Calculated properties

## HfNi₅ [P6/mmm, no. 191]
r2SCAN results
E_form: -0.27 eV per atom

## NaCo₃O₆ [Cmcm, no. 63]
r2SCAN results
E_form: -1.34 eV per atom

## AlSiCN [P3m1]
HSE06 results
E_form: -0.39 eV per atom

## Cu₂MoSe₄ [I-42m, no. 121]
PBE results
E_form: -0.36 eV per atom

## Nd₂(O₂)₃ [P6/m, no. 175]
r2SCAN results
E_form: -2.00 eV per atom

## wurtzite BAs [P6₃mc, no. 186]
r2SCAN results
E_form: -0.09 eV per atom

## Sr₃Ir₄Sn₄ [I-43m, no. 217]
PBE results
E_form: -0.49 eV per atom

## CaMnF₃ [Pm-3m, no. 221]
r²SCAN+U results
E_form: -2.84 eV per atom